NbRhCo₄ (F4̄3m); MS1 (remark: doubtful: it includes the strain energy of another functional's geometry); formation energy from the elements: -0.22 eV/atom